{"formula": "missing O atom with H added, near the boundary of amorphous SiO2 on amorphous InGaZnO4 (model 2)", "case": "6.6 Å from interface 1 on the amorphous InGaZnO4 side", "xc": "DFT (r2SCAN)", "remark": "one site in one model; the passivant doesn't stay bonded at the defect; includes a wider rearrangement of the stack; its depth differs with its charge; not checked against measurements", "binding energy (positive if bound) relative to interstitial H 5.0 Å into the amorphous InGaZnO4 (Fermi level at the CBM of amorphous InGaZnO4) [eV]": 1.53}